Calculated properties

formula; case; method; shortest Ti-Cu distance [Å]; Bader charge of the Ti solute [e]; expansion normal to the boundary, relative to the clean one [Å]
Ti at the Σ5(001) twist GB in fcc Cu; taking the place of copper atoms, 3.13 solute atoms per square nanometre; r2SCAN; 2.66; 1.40; 0.11